| Compound | Space group | Theory | Mean local plus induced spin moment per Mn atom [μ_B] |
|---|---|---|---|
| manganese(II) pyrophosphate | P2₁/c | r²SCAN+U | 5 |